Calculated properties

When the reaction O-SnCl3* + H2O → O-SnCl2(OH)* + HCl (co-reactant's ligand exchange; following O-H* + SnCl4 → O-SnCl3* + HCl; the grafted Sn is bonded to one O and two OH of the surface) on hydroxylated β-Ga2O3(010) with 5.8 terminal and 5.8 bridging OH/nm² (A = 1.37 nm² per surface cell) is calculated with HSE06-D3(BJ)//r²SCAN+rVV10 (remark: not checked against measurements), the binding energy before reaction (negative if bound) is -0.78 eV, the energy of reaction between isolated reactants and isolated products is 0.64 eV and the E(separated products, best site found) − E(separated reactants) is 0.45 eV. We ran HSE06-D3(BJ)//r²SCAN+rVV10 on the etch step (*N)2SiF2 + HF(g) → (*N)SiF3 + *NH (HF breaking the Si-N back bond; once the site has reacted with 1 HF) on amorphous Si3N4 with 4.3 NH2 and 4.3 NH per nm² (at the Si that starts bonded to F at 1.59, F at 1.60, N at 1.72 and N at 1.73 Å, whose 1.72 Å bond breaks, 1.16 nm² cell) (remark: not checked against measurements; one patch of a glass that a learned potential made; one site of one small amorphous model; the surface is metastable, as it has a lower form) and found that its binding energy of the reactant to the surface (negative if bound) is -0.76 eV and its reaction energy ΔE at the best site identified (product minus isolated reactants) is -1.39 eV. When the etch step (*Si)(*SiH)2SiI + HI(g) → (*Si)(*SiH)SiI2 + *SiH2 (HI breaking the Si-Si chain bond) on Si(110), with one H on each top Si atom (1.25 nm² cell) is calculated with rev-vdW-DF2//r²SCAN+rVV10 (remark: not checked against measurements), the binding energy of the reactant to the surface (negative if bound) is -0.24 eV, the reaction energy from separated reactants to product is 1.56 eV and the reaction energy ΔE at the best site identified (product minus isolated reactants) is 1.34 eV. When the reaction O-H* + Si(NMe2)4 → O-Si(NMe2)3* + HNMe2 (first ligand exchange) on α-cristobalite SiO2(101) with 4.9 single silanols per nm² (1.63 nm² cell) is calculated with RPBE//r²SCAN+rVV10 (remark: not checked against measurements), the initial-state adsorption energy ΔE_ads (negative if energetically favourable) is 0.37 eV, the E(separated products) − E(separated reactants) is -0.54 eV, the reaction energy at the best site found, after byproduct desorption and relative to the separated reactants is -0.38 eV, the ΔE (separated reactants → adsorbed products, before desorption) is -0.39 eV and the gaseous product desorption energy is -0.14 eV. We ran ωB97M-V//r²SCAN+rVV10 on the reaction AsH2C(CH3)3(g) → AsH2* + C(CH3)3* (dissociative adsorption; AsH2 goes to the As atom and C(CH3)3 to the Al atom) at two bonded surface atoms (bare Al and bare As) on clean AlAs(110) (1.36 nm² cell) (remark: not checked against measurements) and found that its binding energy before reaction (negative if bound) is -1.21 eV and its reaction energy relative to the separated reactants is -0.99 eV. When the reaction O-H* + Ta(NMe2)5 → O-Ta(NMe2)4* + HNMe2 (first ligand exchange) on Cl-treated α-Al2O3(0001) with 5.1 terminal Cl and 5.1 μ-OH per nm² (A = 1.37 nm² per surface cell) is calculated with RPBE//r²SCAN+rVV10 (remark: not checked against measurements), the binding energy before reaction (negative if bound) is 0.44 eV and the E(separated products, best site found) − E(separated reactants) is 1.50 eV. We ran RPBE//r²SCAN+rVV10 on the reaction SiCl4(g) → SiCl3* + Cl* (dissociative adsorption; the two halves go to neighbouring atoms of two dimers in one row) at whichever two nearby dimer atoms give the lowest path (bare Ge and bare Ge) on clean Ge(001)-2×1 (2.56 nm² cell) (remark: not checked against measurements) and found that its binding energy before reaction (negative if bound) is 0.29 eV, its reaction energy relative to the separated reactants is -0.57 eV and its ΔE_rxn from the separated reactants to the product, at the most favourable site found is -0.74 eV. When the ligand transfer F* + HCOOH → HCOO* + HF, which hands HCOO to a top In atom (originally bonded to 3 O and 3 F) on fluorinated bixbyite In2O3(111), with 3.4 F per nm² (1.78 nm² cell) is calculated with ωB97M-V//r²SCAN+rVV10 (remark: not checked against measurements; the reagent may bind far more strongly at the surface's O), the initial-state adsorption energy E_ads (negative values indicate binding) is -0.96 eV.